First-principles data

Calculations on a (1 0 0)-oriented surface of monoclinic ZrNbNiSi₂ [C2/m, monoclinic] (t_film = 8.7 Å) with r2SCAN yield a density of states within about 0.2 eV of the Fermi level of 0.680 states/eV per atom. With r2SCAN, we obtain for orthorhombic Pt₃Ni [Pmmm, orthorhombic] a density of states within about 0.2 eV of the Fermi level of 1.116 states/eV per atom, a mean Fermi velocity of 3.510 10⁵ m/s, a spin polarisation near the Fermi level of -43.89 % and a largest spin moment on one atom of 1.014 μB. Calculations on the neutral point defect V_Pt in hexagonal Zr₃Ti₂Pt₃ [P6₃/mcm, hexagonal] (periodic cell with 32 atoms) with r2SCAN yield a density of states within about 0.4 eV of the Fermi level of 0.983 states/eV per atom. Calculations on the neutral point defect Sc_Bi in triclinic ScBiO₃ [P1̄, triclinic] (30-site supercell, all Δμ = 0 relative to the elemental phases) with HSE06 (remark: doubtful: it includes the strain energy of another functional's geometry) yield a defect formation energy of -5.8 eV.